Calculated properties

Compound	Space group	Case	Functional	Remark	Result
V$_{2}$Ir$_{3}$Zn	P4/mmm	at 3 GPa	r²SCAN	-	length of lattice vector a 2.801 Å; c 10.40 Å; volumetric mass density 15.14 g/cm^3; mean nearest-neighbour distance 2.597 Å; shortest center-to-vertex distance in the Ir coordination polyhedron 2.563 Å; maximum distance from Ir to its first-shell neighbors 2.801 Å
Nb2Os3Sn2	R3m	-2% uniaxial strain along [0001]	r²SCAN	-	length of lattice vector a 4.492 Å; c 21.26 Å; volumetric mass density 13.33 g/cm^3; mean nearest-neighbour distance 2.658 Å; shortest center-to-vertex distance in the Sn coordination polyhedron 2.634 Å; maximum distance from Sn to its first-shell neighbors 3.311 Å
Hg$_{2}$MgSTe$_{2}$	I$\bar{4}$m2	-0.5% biaxial strain in the (110) plane	HSE	-	length of lattice vector a 4.486 Å; c 18.73 Å; volumetric mass density 6.280 g/cm^3; mean nearest-neighbour distance 2.697 Å; shortest center-to-vertex distance in the S coordination polyhedron 2.623 Å; maximum distance from S to its first-shell neighbors 2.623 Å
Li$_{6}$NiOF$_{6}$	I4/mmm	-	PBE+U	-	length of lattice vector a 2.892 Å; c 28.74 Å
Zr4GaSi	I422	at 1.5 GPa	r²SCAN	-	length of lattice vector a 6.633 Å; c 5.356 Å; volumetric mass density 6.520 g/cm^3; mean nearest-neighbour distance 2.788 Å; shortest center-to-vertex distance in the Si coordination polyhedron 2.678 Å; maximum distance from Si to its first-shell neighbors 2.843 Å
Fe$_{2}$Pd$_{6}$Au	Fmmm	spins alternating (010) planes	GGA-PBEsol	-	length of lattice vector a 3.871 Å; lattice constant b 11.64 Å; c 11.40 Å; volumetric mass density 12.25 g/cm^3; mean nearest-neighbour distance 2.643 Å
Fe$_{12}$Ga$_{2}$SiGe	I4/mmm	spins ferromagnetic	GGA-PBEsol	-	length of lattice vector a 5.653 Å; c 11.31 Å; volumetric mass density 8.366 g/cm^3; mean nearest-neighbour distance 2.422 Å
Cu$_{3}$SbTe$_{4}$	I$\bar{4}$2m	+2% biaxial strain in the (001) plane	r²SCAN	-	length of lattice vector a 6.199 Å; c 11.79 Å; volumetric mass density 6.033 g/cm^3; mean nearest-neighbour distance 2.611 Å; shortest center-to-vertex distance in the Sb coordination polyhedron 2.855 Å; maximum distance from Sb to its first-shell neighbors 2.855 Å
Sn$_{2}$Ta$_{2}$SSe$_{7}$	P3m1	-0.8% biaxial strain in the (0001) plane	r2SCAN+D3(BJ)	-	length of lattice vector a 3.619 Å; c 24.93 Å; volumetric mass density 6.954 g/cm^3; mean nearest-neighbour distance 2.620 Å; shortest center-to-vertex distance in the Se coordination polyhedron 2.617 Å; maximum distance from Se to its first-shell neighbors 2.658 Å
Y$_{5}$CoHg$_{4}$	P4/mmm	at 0.5 GPa	r²SCAN	-	length of lattice vector a 3.613 Å; c 18.50 Å; volumetric mass density 8.979 g/cm^3; mean nearest-neighbour distance 3.136 Å; shortest center-to-vertex distance in the Hg coordination polyhedron 3.173 Å; maximum distance from Hg to its first-shell neighbors 3.830 Å
Mn$_{2}$Co$_{3}$Si	P6$_{3}$/mmc	-	r²SCAN	-	length of lattice vector a 4.706 Å; c 7.611 Å; volumetric mass density 7.160 g/cm^3; mean nearest-neighbour distance 2.449 Å
ordered In$_{0.75}$Ga$_{0.25}$As	I4/mmm	+0.8% biaxial strain in the (001) plane	r²SCAN	-	length of lattice vector a 5.661 Å; c 11.16 Å; volumetric mass density 6.629 g/cm^3; mean nearest-neighbour distance 2.740 Å; shortest center-to-vertex distance in the Ga coordination polyhedron 2.643 Å; maximum distance from Ga to its first-shell neighbors 2.831 Å
C8H4N2Se2	P21/c	at 0.5 GPa	HSE06+D3	-	length of lattice vector a 4.067 Å; lattice constant b 15.82 Å; c 7.245 Å; volumetric mass density 2.409 g/cm^3; mean nearest-neighbour distance 1.280 Å; shortest center-to-vertex distance in the N coordination polyhedron 1.282 Å
ZrMo$_{3}$Se$_{2}$Te$_{6}$	P3m1	-	r2SCAN+rVV10	-	length of lattice vector a 3.578 Å; c 27.77 Å; volumetric mass density 7.024 g/cm^3; mean nearest-neighbour distance 2.705 Å
Ga2Al4P5As	P3m1	-3% biaxial strain in the (0001) plane	HSE	-	length of lattice vector a 3.773 Å; c 19.34 Å; volumetric mass density 3.324 g/cm^3; mean nearest-neighbour distance 2.337 Å; shortest center-to-vertex distance in the Al coordination polyhedron 2.330 Å; maximum distance from Al to its first-shell neighbors 2.371 Å
Pb3GeO8	P2	-3% biaxial strain in the (001) plane	r²SCAN	-	length of lattice vector a 4.714 Å; lattice constant b 5.672 Å; c 5.465 Å; volumetric mass density 9.353 g/cm^3; mean nearest-neighbour distance 1.984 Å; shortest center-to-vertex distance in the O coordination polyhedron 1.863 Å
In$_{5}$GaP$_{4}$Sb$_{2}$	Pmm2	+1.6% biaxial strain in the (010) plane	r²SCAN	-	length of lattice vector a 4.230 Å; lattice constant b 4.343 Å; c 18.43 Å; volumetric mass density 4.959 g/cm^3; mean nearest-neighbour distance 2.610 Å; shortest center-to-vertex distance in the P coordination polyhedron 2.464 Å
HfZrTi$_{2}$Te$_{8}$	P2/m	-2.25% uniaxial strain along [100]	r2SCAN+D3(BJ)	-	length of lattice vector a 6.573 Å; lattice constant b 3.903 Å; c 26.54 Å; volumetric mass density 6.763 g/cm^3; mean nearest-neighbour distance 2.794 Å; shortest center-to-vertex distance in the Zr coordination polyhedron 2.849 Å
Hf$_{5}$C$_{4}$O	R$\bar{3}$m	-	r²SCAN	-	length of lattice vector a 3.281 Å; c 39.94 Å; volumetric mass density 12.79 g/cm^3; mean nearest-neighbour distance 2.271 Å
HfTaIr$_{6}$	Fm$\bar{3}$m	-	r²SCAN	-	length of lattice vector a 7.844 Å; volumetric mass density 20.82 g/cm^3; mean nearest-neighbour distance 2.773 Å
MgAl$_{2}$GeN$_{4}$	I$\bar{4}$2m	-	HSE	-	length of lattice vector a 4.496 Å; c 8.698 Å; volumetric mass density 3.909 g/cm^3; mean nearest-neighbour distance 1.895 Å
BaCoO2	Cmme	-0.75% biaxial strain in the (010) plane	GGA-PBEsol	-	length of lattice vector a 5.390 Å; lattice constant b 5.471 Å; c 7.601 Å; volumetric mass density 6.763 g/cm^3; mean nearest-neighbour distance 2.136 Å; shortest center-to-vertex distance in the Ba coordination polyhedron 2.604 Å
SnH$_{8}$	I$\bar{4}$m2	at 1 GPa	HSE06+D3	doubtful: two programs disagree under rev-vdW-DF2	length of lattice vector a 5.315 Å; c 7.373 Å
PtCuAl	Imma	at 10 GPa	r²SCAN	-	length of lattice vector a 4.647 Å; lattice constant b 5.082 Å; c 6.477 Å; volumetric mass density 12.40 g/cm^3; mean nearest-neighbour distance 2.457 Å; shortest center-to-vertex distance in the Pt coordination polyhedron 2.684 Å